DFT results

crystal & space group & system & method & remark & result \\
\hline
orthorhombic CuNiIrS$_4$ & Imma & neutral vacant copper site (Va$_{Cu}$), 28-atom cell, from the pure elements & HSE06 & doubtful: it includes the strain energy of another functional's geometry & E$_{form}$ 1.46 eV \\
monoclinic Ga2S3 & Cc & Li substituting for Ga (site 1 of 2), 1 in 24 & GAM & doubtful: the moment doesn't fit the electron count, so bands are partly filled on this k-mesh & total magnetization of the cell 1.474 μ_B; maximum local spin moment 0.417 μ_B \\
trigonal Sc$_3$RuCo$_2$Ga$_3$ & P31m & neutral antisite gallium on the cobalt sublattice (Ga$_{Co}$), 27-atom cell, from the pure elements & r²SCAN & - & E$_{form}$ -0.95 eV \\
monoclinic Ba$_2$SiSe$_2$S$_2$ & P2$_1$/m & - & HSE06 & - & mean nearest-neighbour (NN) separation for selenium 2.263 Å; mean nearest-neighbour (NN) separation for sulfur 2.121 Å \\
hexagonal PdPtGe & P6$_3$mc & (10$\bar{1}$0) surface, 14.2 Å film & mBEEF & - & near-Fermi-level density of states (DOS, window half-width ≈ 0.2 eV) 0.380 states/eV per atom \\
Zr3N2 & Immm & (100) surface, 9.8 Å film & PBEsol & - & work function φ 3.08 eV \\
MgPd3Cu2 & - & (10-10) film, about 7 Å thick ({211} on the underlying cubic axes), with Ni for the outermost Cu & HSE06 & - & magnetic moment 0.17 μ_B/atom \\
orthorhombic RbNa$_2$AuO$_2$ & Pnnm & (010) surface, 10.1 Å film & r2SCAN+SOC & - & electron affinity (EA) 0.75 eV \\
SnGe12Si3 & Pm & In substituting for Ge (site 12 of 12), 1 in 24 & PBEsol & - & computed gap between the highest occupied and lowest unoccupied levels 0.000 eV \\
trigonal Sr$_3$SSe$_2$ & P$\bar{3}$m1 & neutral antisite selenium on the sulfur sublattice (Se$_{S}$), 24-atom cell, from the pure elements & PBEsol & - & E$_{form}$ 0.27 eV \\
tetragonal ScAg$_8$ & I4/mmm & (100) surface, 8.6 Å film & optB88-vdW & - & work function φ 4.60 eV \\
HfTaS2Te2 & P3m1, trigonal & substitutional Sb impurity at the S site (next to 3 Ta), 1/8 substitution & TM & - & near-Fermi-level density of states (DOS, window half-width ≈ 0.4 eV) 0.424 states/eV per atom \\
chalcopyrite silver aluminum selenide & I$\bar{4}$2d & - & HSE06 & - & formation energy from the elements -0.78 eV/atom \\
trigonal MgYCuP$_2$ & P3m1 & (11$\bar{2}$0) surface, 16.0 Å film & r2SCAN+D3(BJ) & - & electron affinity (EA) 3.16 eV \\
orthorhombic CsO$_4$I & - & (001) surface, 21.6 Å film & r²SCAN & - & E$_{vac}$ − E$_{VBM}$ 7.64 eV \\
MoIr & P4/mmm & (110) surface, 3.9 Å film & SCAN+rVV10 & - & work function φ 4.70 eV \\
monoclinic Hf$_2$ZrC$_2$N & Cm & - & SevenNet-l3i5 (machine-learned potential) & - & v$_t$ (polycrystal) 3.616 km/s; elastic Debye temperature θ$_D$ 514.8 K \\
brookite (titanium dioxide) & - & (010) surface, 4.6 Å film & r²SCAN & - & mean nearest-neighbour (NN) spacing 1.826 Å; slab thickness between the outermost nuclei 3.940 Å; minimum interatomic distance 1.810 Å \\
monoclinic ZrTeSe & Cm & - & LDA & - & near-Fermi-level density of states (DOS, window half-width ≈ 0.4 eV) 0.331 states/eV per atom \\
tetragonal La$_2$CoPdC & P4/mmm & silver-on-palladium substitution (Ag$_{Pd}$), 1 in 6 & PET-OMat-S (machine-learned potential) & - & ΔE$_{sub}$ 0.86 eV \\
tetragonal Y$_2$ZrP$_3$ & I4/mmm & (100) surface, 7.7 Å film & LDA & - & computed band-gap energy 0.00 eV \\
TaW2MoSe8 & P-6m2 & neutral Li interstitial, 36-atom cell & r2SCAN+rVV10 & - & displacement d$_{max}$ of the most displaced host atom 0.187 Å \\
tetragonal MgSc$_2$Fe & P4/mmm & (110) surface, 4.4 Å film & r²SCAN & - & work function φ 3.37 eV \\
tetragonal Pd$_3$PtNi$_4$Sn$_8$ & I4mm & - & PET-OMat-S (machine-learned potential) & doubtful: the cell and its end members may not have kept one structure & formation energy referenced to the P4mm phases of PdNiSn$_2$ and PtNiSn$_2$ -0.045 meV atom⁻¹ \\
cubic CsNa$_2$Bi & Fm$\bar{3}$m & (110) surface, 5.7 Å film & HSE06 & - & computed minimum vertical band gap 0.418 eV \\
tetragonal CuGa$_2$PSe$_2$ & I$\bar{4}$m2 & - & PBEsol & - & Hill shear modulus 36.08 GPa; Young's modulus (Voigt–Reuss–Hill average) 93.35 GPa; elastic tensor component C$_{11}$ 131.4 GPa; elastic tensor component C$_{12}$ 34.68 GPa; elastic tensor component C$_{13}$ 59.83 GPa; elastic tensor component C$_{33}$ 107.8 GPa \\
cubic Ba$_2$P & Fd$\bar{3}$m & (110) surface, 11.6 Å film & LDA & doubtful: it includes the strain energy of another functional's geometry & surface energy γ 0.49 J/m² \\
orthorhombic Ti$_2$Ni$_3$ & Cmcm & (001) surface, 4.3 Å film & r2SCAN+rVV10 & - & near-Fermi-level density of states (DOS, window half-width ≈ 0.2 eV) 0.927 states/eV per atom \\
tetragonal La$_2$FeAlO$_6$ & I4/m & - & WC & not the ground state & maximum local spin moment 4.004 μ_B \\
monoclinic Al$_4$PSb$_3$ & Cm & - & LC-ωPBE & - & computed band-gap energy 5.31 eV \\
Hg4SiGe3S4 & Cm & - & PBEsol & - & density ρ 7.415 g/cm³; mean nearest-neighbour (NN) spacing 2.588 Å; b 6.823 Å; c lattice constant 7.332 Å; conventional-cell β 90.69 degrees; average distance from Ge to its 3 nearest neighbors 2.466 Å \\
monoclinic Fe$_5$Sn & P2/m & - & v2-sregTM & - & near-Fermi-level density of states (DOS, window half-width ≈ 0.4 eV) 0.788 states/eV per atom; degree of spin polarisation around E$_F$ -27.86 %; maximum local spin moment 2.509 μ_B \\